- titanium monoaluminide (TiAl) in P4/mmm, tetragonal, free-standing [110] nanowire (d = 0.6 nm), indices of the four-atom cell, 5 atoms per repeat, as Al3Ti2, 300 K, current along the wire: RPBE on rescaled r2SCAN geometries (remark: not checked against measurements) ballistic conductance 2.99 G₀, ballistic conductance per cross-sectional area 0.794 ×10¹⁵ S/m², ratio to the bulk's ballistic conductance per area 0.942, ratio to the bulk's conductivity (at the same constant relaxation time) 0.852, share of the ballistic conductance in the majority spin channel 28 %
- nickel monosilicide (NiSi) in Pnma, orthorhombic, free-standing [010] nanowire (d = 0.43 nm), 4 atoms per unit cell, composition Ni2Si2, T = 300 K, transport along the wire axis: r2SCAN (remark: not checked against measurements; gapped, so only thermal carriers conduct and the value is very unsure) ballistic conductance 0.0047 G₀, ballistic conductance per cross-sectional area 0.0026 ×10¹⁵ S/m², ratio to the bulk's ballistic conductance per area 0.0045, ratio to the bulk's conductivity (at the same constant relaxation time) 0.0020
- tungsten monocarbide (WC) in P-6m2, hexagonal, free-standing [0001] nanowire (d = 1.33 nm), 38 atoms per unit cell, composition W19C19, T = 300 K, transport along the wire axis: PBEsol on rescaled r2SCAN geometries (remark: not checked against measurements; partly reconstructed from the ideal cut; functionals differ widely on its moments; the k-mesh may miscount a channel) ballistic conductance 11.2 G₀, ballistic conductance per cross-sectional area 0.624 ×10¹⁵ S/m², ratio to the bulk's ballistic conductance per area 2.54, ratio to the bulk's conductivity (at the same constant relaxation time) 1.71
- wolfram (W) in Im-3m, cubic, free-standing [110] nanowire (d = 0.43 nm), longitudinal transport at 300 K, 4 atoms per period: PBEsol + non-self-consistent spin-orbit coupling on rescaled r2SCAN geometries (remark: not checked against measurements) ballistic conductance (Fermi level shifted by -0.2 eV) 3.00 G₀, ballistic conductance (Fermi level shifted by -0.1 eV) 3.00 G₀, ballistic conductance (Fermi level shifted by +0.1 eV) 3.16 G₀, ballistic conductance (Fermi level shifted by +0.2 eV) 3.37 G₀
- titanium disilicide (TiSi2) in Fddd, orthorhombic, free-standing [001] nanowire (d = 0.56 nm), axes chosen so that a < b < c, 15-atom Ti5Si10 repeat unit, axial transport at 300 K: PBEsol on rescaled r2SCAN geometries (remark: not checked against measurements; partly reconstructed from the ideal cut) ballistic conductance 0.858 G₀, ballistic conductance per cross-sectional area 0.273 ×10¹⁵ S/m², ratio to the bulk's ballistic conductance per area 0.506, ratio to the bulk's conductivity (at the same constant relaxation time) 0.150, share of the ballistic conductance in the majority spin channel 47 %
- nickel monoaluminide (NiAl) in Pm-3m, cubic, free-standing [111] nanowire (d = 0.65 nm), 14 atoms per unit cell, composition Al7Ni7, T = 300 K, transport along the wire axis: RPBE on rescaled r2SCAN geometries (remark: not checked against measurements) ballistic conductance 4.77 G₀, ballistic conductance per cross-sectional area 1.08 ×10¹⁵ S/m², ratio to the bulk's ballistic conductance per area 1.03, ratio to the bulk's conductivity (at the same constant relaxation time) 0.825
- moly disilicide (MoSi2) in I4/mmm, tetragonal, free-standing [100] nanowire (d = 1.65 nm), 51 atoms per unit cell, composition Mo17Si34, T = 300 K, transport along the wire axis: RPBE on rescaled r2SCAN geometries (remark: not checked against measurements; functionals differ widely on its moments; its moments gain little, and may vanish with more k-points; the k-mesh may miscount a channel) ballistic conductance (Fermi level shifted by -0.2 eV) 8.61 G₀, ballistic conductance (Fermi level shifted by -0.1 eV) 8.40 G₀, ballistic conductance (Fermi level shifted by +0.1 eV) 7.36 G₀, ballistic conductance (Fermi level shifted by +0.2 eV) 7.07 G₀
- ruthenium monosilicide (RuSi) in Pm-3m, cubic, free-standing [110] nanowire (d = 0.48 nm), 6 atoms per unit cell, composition Ru3Si3, T = 300 K, transport along the wire axis: r2SCAN (remark: not checked against measurements) ballistic conductance (Fermi level shifted by -0.2 eV) 2.55 G₀, ballistic conductance (Fermi level shifted by -0.1 eV) 1.06 G₀, ballistic conductance (Fermi level shifted by +0.1 eV) 1.35 G₀, ballistic conductance (Fermi level shifted by +0.2 eV) 1.01 G₀